DFT results

[RPBE//rev-vdW-DF2] dissociation of adsorbed O2 into 2 adsorbed O on Ru(10-15) precovered with 2.4 N,N'-dimethylacetamidinate per nm², 1.69 nm² cell, Me-amd: N,N'-dimethylacetamidinate (remark: an adsorbed state may be short-lived; it may split as it lands): activation barrier from the adsorbed reactant = 0.01 eV
[rev-vdW-DF2] Rh(acac)(CO)2(a) → Rh(CO)2(a) + acac(a) on Al-covered Rh(211), 5.6 Al per nm², 1.78 nm² cell, acac: acetylacetonate (remark: this method missed its lab check on clean surfaces' barriers; it may split as it lands; the barrier may be too high, as the path starts above the reactants' lowest state; further bonds break past the saddle): activation barrier from the adsorbed reactant = 1.75 eV
[RPBE//rev-vdW-DF2] reaction Ir(MeCp)(chd)* → Ir(cyclo[CH2CHCHCHCHCH])(MeCp)* + H* on Ir(211) precovered with 7.7 O per nm², 1.82 nm² cell, chd: 1,3-cyclohexadiene (remark: an adsorbate's ring lies on the surface, and has nearly left its metal; an adsorbed state may be short-lived; the barrier may be far too high, as the path may not begin at the reactant's lowest pose; the reactant is unbound in this method, so this means little): activation barrier from the adsorbed reactant = 2.39 eV
[rev-vdW-DF2] the reaction Mo((CH3)3CN)2(N(CH3)2)2* → Mo((CH3)3CN)2(CH3NCH2)(N(CH3)2)* + H* on Mo(321) precovered with 5.4 Al per nm², 1.67 nm² cell (remark: this method missed its lab check on clean surfaces' barriers): activation barrier from the adsorbed reactant = 0.49 eV, energy of the transition state relative to the gas-phase reactant = -2.48 eV
[RPBE//rev-vdW-DF2] reaction Al(C2H5)(Cp)* → Al(C2H5)* + (Cp)* on Al-terminated NiAl(100) (remark: an adsorbate's ring lies on the surface, and has nearly left its metal): activation barrier from the adsorbed reactant = 0.32 eV
[r2SCAN+rVV10//rev-vdW-DF2] the reaction SiICH2CHCH2* → SiCH2CHCH2* + I* on Co/Si-terminated CoSi2(110) (remark: the same calculation in rev-vdW-DF2 missed its lab check; the surface itself rearranges): activation barrier from the adsorbed reactant = 0.42 eV
[r2SCAN+rVV10//rev-vdW-DF2] WF4–O bond-breaking step WOF4* → WF4* + O* on Si-terminated t-WSi2(112) with 4.8 CH3 nm⁻² preadsorbed, simulation cell of 1.24 nm² in the surface plane (remark: the same calculation in rev-vdW-DF2 missed its lab check on clean surfaces' barriers; the surface itself rearranges; the layer rearranges into a higher form than its reference, and a lower one may exist; a lower path may have been missed; DFT didn't follow the whole path): activation barrier from the adsorbed reactant = 1.13 eV, energy of the transition state relative to the gas-phase reactant = 0.73 eV
[optB88-vdW//rev-vdW-DF2] reaction Ti(CH3CH(CH3)O)4* → Ti(CH3CH(CH2)O)(CH3CH(CH3)O)3* + H* on Si/Ti-terminated Ti5Si3(0001) (remark: the same calculation in rev-vdW-DF2 missed its lab check; the program warned about an electronic state): activation barrier from the adsorbed reactant = 0.88 eV, energy of the transition state relative to the gas-phase reactant = -3.07 eV
[rev-vdW-DF2] bond-breaking step that turns adsorbed HfH(NH) into adsorbed Hf(NH) plus hydrogen adatom on Hf/N-terminated HfN(100) (remark: this method missed its lab check): activation barrier from the adsorbed reactant = 1.02 eV
[r2SCAN+rVV10//rev-vdW-DF2] elementary step NiCl2* → NiCl* + Cl* on the Si termination of NiSi2(111) at 6.1 nm⁻² I precoverage, simulation cell of 1.15 nm² in the surface plane (remark: the same calculation in rev-vdW-DF2 missed its lab check on clean surfaces' barriers; a bond is so stretched that an adsorbate may be little more than its pieces; further bonds break past the saddle): activation barrier from the adsorbed reactant = 0.02 eV
[RPBE//rev-vdW-DF2] reaction Si2Cl6* → SiCl2SiCl3* + Cl* on Si-terminated C54-TiSi2(111) precovered with 3.3 (Cp) per nm², simulation cell of 1.82 nm² in the surface plane (remark: the barrier may be too high, as the path starts above the reactants' lowest state; the barrier may be too low, as DFT didn't follow the whole path; the reactant is unbound in this method, so this means little): activation barrier from the adsorbed reactant = 2.15 eV
[RPBE//rev-vdW-DF2] reaction Ti(N(CH3)2)2(NH3)(Cp)* → Ti(HN(CH3)2)(N(CH3)2)(NH2)(Cp)* on N/Ti-terminated TiN(100) (remark: only an estimate, as no saddle converged; further bonds break past the saddle): activation barrier from the adsorbed reactant = 1.36 eV
[r2SCAN+rVV10//rev-vdW-DF2] bond-breaking step that turns adsorbed C2H5 into adsorbed C2H4 plus hydrogen adatom on Al/Ru-terminated RuAl(110) (remark: the same calculation in rev-vdW-DF2 missed its lab check; the slab's lower magnetic state isn't used): activation barrier from the adsorbed reactant = 0.11 eV
[r2SCAN+rVV10//rev-vdW-DF2] AlH(CH3)I* → AlH(CH3)* + I* on η2-CuAl(001) (Al/Cu-terminated, axis convention b < c < a) (remark: the same calculation in rev-vdW-DF2 missed its lab check): activation barrier from the adsorbed reactant = 0.36 eV, energy of the transition state relative to the gas-phase reactant = -1.99 eV
[RPBE//rev-vdW-DF2] reaction COH* → OH* + C* on Al-terminated D023-ZrAl3(110) (remark: the top lies below the separated reactants or products): activation barrier from the adsorbed reactant = -0.04 eV
[r2SCAN+rVV10//rev-vdW-DF2] the reaction Si2Cl6* → SiCl2SiCl3* + Cl* on Co/Si-terminated CoSi(100) precovered with 6.8 Cl per nm², 1.17 nm² cell (remark: the same calculation in rev-vdW-DF2 missed its lab check on clean surfaces' barriers; the slab's lower magnetic state isn't used): activation barrier from the adsorbed reactant = 2.43 eV, energy of the transition state relative to the gas-phase reactant = 1.92 eV
[r2SCAN+rVV10//rev-vdW-DF2] adsorbed AlH2I → adsorbed AlHI + adsorbed H on θ-CuAl2(101) with Al/Cu termination (remark: the same calculation in rev-vdW-DF2 missed its lab check): activation barrier from the adsorbed reactant = 0.10 eV, energy of the transition state relative to the gas-phase reactant = -1.72 eV
[rev-vdW-DF2] the reaction iPr-dad* → CH3CH(CH3)NCHCH* + CH3CH(CH3)N* on Ni/Si-terminated NiSi(010) (axes b < a < c), iPr-dad: 1,4-diisopropyl-1,4-diazabutadiene (remark: this method missed its lab check): activation barrier from the adsorbed reactant = 0.64 eV, energy of the transition state relative to the gas-phase reactant = -2.63 eV
[rev-vdW-DF2] elementary step SiCl2OH* + * → SiClOH* + Cl* on Mo5Si3(110) with Si termination (remark: this method missed its lab check): activation barrier from the adsorbed reactant = 0.51 eV
[optB88-vdW//rev-vdW-DF2] reaction Ir(CH3C(O)CHC(CH2)O)(acac)* → Ir(acac)* + CH3C(O)CHC(CH2)O* on Al/Ir-terminated IrAl(110), acac: acetylacetonate (remark: the same calculation in rev-vdW-DF2 missed its lab check): activation barrier from the adsorbed reactant = 0.63 eV
[optB88-vdW//rev-vdW-DF2] SiF3N(CH3)2* → SiF2N(CH3)2* + F* step on ZrSi2(021) with Si termination and axes c < a < b (remark: the same calculation in rev-vdW-DF2 missed its lab check): activation barrier from the adsorbed reactant = 0.42 eV, energy of the transition state relative to the gas-phase reactant = -0.19 eV
[rev-vdW-DF2] elementary step SiH3CH3* → SiH2CH3* + H* on the Si termination of Mo3Si(110) at 17.7 nm⁻² F precoverage, simulation cell of 1.35 nm² in the surface plane (remark: this method missed its lab check on clean surfaces' barriers; the surface itself rearranges; the layer rearranges into a higher form than its reference, and a lower one may exist): activation barrier from the adsorbed reactant = 2.74 eV, energy of the transition state relative to the gas-phase reactant = 2.50 eV
[optB88-vdW//rev-vdW-DF2] reaction CH3C(O)CHC(CH2)O* → CH3C(O)CHCCH2* + O* on Si-terminated IrSi(011) (axes b < a < c) precovered with 2.5 OH per nm², simulation cell of 1.57 nm² in the surface plane (remark: the same calculation in rev-vdW-DF2 missed its lab check on clean surfaces' barriers): activation barrier from the adsorbed reactant = 1.10 eV, reverse activation barrier from the separately adsorbed products = 0.37 eV, energy of the transition state less that on the clean surface, both relative to the gas = -0.16 eV
[RPBE//rev-vdW-DF2] elementary step CH3CH2CH2CH3* + * → CH3CH2CH2CH2* + H* on Ni2Al3(10-11) with Al termination (remark: the reactant is unbound in this method, so this means little): activation barrier from the adsorbed reactant = 1.16 eV